Formula & Case & Method & Remark & Result \\
\hline
a 5-layer stack of WSe2 in AbA CaC AcA CaC AbA stacking & sites lettered from the bottom, anions in capitals & r²SCAN+rVV10 & not checked against measurements & conduction band edge E$_{c}$ at 0.53 of the Γ–K distance from the zone center, relative to the vacuum level on the upper side -3.886 eV; fraction of the CBM state localized on layer 1 from the bottom 6 %; fraction of the CBM state localized on layer 2 from the bottom 25 %; fraction of the CBM state localized on layer 3 from the bottom 38 %; fraction of the CBM state localized on layer 4 from the bottom 25 %; fraction of the CBM state localized on layer 5 from the bottom 6 % \\
amorphous In-Ga-Zn oxide (In:Ga:Zn = 1:4:1) & O atom (bonded to 4 Ga at 1.97 to 2.12 Å), defect-free, quenched sample 2 & LAK on r²SCAN geometries & such values missed their lab check; a learned potential made the glass & ¹⁷O quadrupole coupling C_Q (eQV_zz/h) 4.00 MHz \\